First-principles data

Q: What does PET-OMat, harmonic, on a structure that the potential relaxed and DFT didn't give for AlTa2C MAX phase (remark: without LO-TO splitting)?
A: The highest-frequency Γ mode without LO–TO splitting is 659 cm^-1.

Task: estimate the PET-MAD, harmonic, on a structure that the potential relaxed and DFT didn't result for rock salt AgF (remark: without LO-TO splitting).
Answer: highest-frequency Γ mode without LO–TO splitting 203 cm^-1
Experiment gives it a zone-centre TO phonon of 5.1 THz (NaCl structure).